DFT results

At the r2SCAN+rVV10 level, rhombohedral K3C4S [R-3m] shows a reflectance difference between polarizations at 1064 nm of 79 points.
According to r2SCAN, trigonal TlCu3S2 [P-3m1] has a K_0 of 23 GPa.
According to r2SCAN, trigonal Hf4Al3SiC7 [P3m1] has a calculated energy band gap of 0.00 eV.
At the r2SCAN level, cubic Ca4Pd3Ag [Im-3m] shows a formation energy of -0.57 eV per atom.
At the r2SCAN level, tetragonal Cu3BSe4 [I-42m] shows a r2SCAN electron-phonon resistivity at room temperature in the lowest-resistivity direction, including any SOC correction of 27.35 μΩ-cm.
According to r2SCAN, the (001) surface of NaCdAs [Pbca] has a valence band maximum below the vacuum level of 2.94 eV.
At the anisotropic Eliashberg theory in r2SCAN level, Ti2SiC [P63/mmc] shows a superconducting transition temperature from anisotropic Eliashberg theory with the r2SCAN functional of 0.7 K.
According to r2SCAN, VCr3B8 [Pm] (spin-orbit: if heavy) has a r2SCAN electron-phonon resistivity at room temperature in the lowest-resistivity direction, including any SOC correction of 8.87 μΩ-cm, a maximum-to-minimum directional resistivity ratio from r2SCAN with any spin-orbit coupling correction of 3.23, a phonon-limited resistivity at 77 K from the Ziman formula (r2SCAN, including any spin-orbit correction) of 0.58 μΩ-cm, a r2SCAN phonon-limited temperature coefficient of resistivity α at room temperature with any correction for spin-orbit coupling of 0.500 % per K, a Drude relaxation time at room temperature (r2SCAN, with any spin-orbit correction) of 19.1 fs and a plasma frequency (r2SCAN, with any SOC correction) of 4.12 eV.
At the r2SCAN level, Na7CN2 [R-3m] shows a density ρ of 1.19 g/cm³, a ΔE vs. competing phases of 39 meV per atom, a cohesive energy E_c of 2.72 eV per atom and a N(E_F) of 0.25 per eV per atom.
At the r2SCAN+rVV10 level, rhombohedral TlScSe2 [R-3m] shows a total magnetic moment per atom of 0.00 μB/atom.
According to Boltzmann equation in PET-OMat, on a structure that the potential relaxed and DFT didn't, rhombohedral ordered Ba0.75Ca0.25CeP2 [R-3m] (temperature: 300) has a coherence fraction κ_C/κ_L at room temperature (MLIP, BTE) of 5.44 %, a Γ_4ph/Γ_total of heat-carrying modes (300 K, BTE, ML potential) of 6.9 %, a phonon MFP at 50% of cumulative κ_L at room temperature from the Boltzmann transport equation with an MLIP of 42.6 nm, a κ_ph(300 K) along a from Boltzmann transport with a machine-learned force field of 3.25 W/m·K, a BTE-calculated LTC along the b axis at room temperature using a machine-learning force field (MLFF) of 3.25 W/m·K and a lattice thermal conductivity along [001] at room temperature obtained by solving the BTE with MLIP force constants of 4.17 W/m·K.
According to r2SCAN, orthorhombic LiScPt [Cmcm] has a room-temperature resistivity of 36.5 μΩ-cm.
According to PBEsol, Li3MgHf8Zr4N16 [I4/mmm] has a total magnetic moment per atom of 0.00 μB/atom.
At the r2SCAN level, epsilon-NiIn shows a total magnetic moment per atom of 0.00 μB/atom.
According to r2SCAN, orthorhombic BaAu2SiS4 [I222] has a K_0 of 34 GPa.
At the HSE06 level, cubic Ca4Ta6O19 [I23] shows a total magnetic moment per atom of 0.00 μB/atom.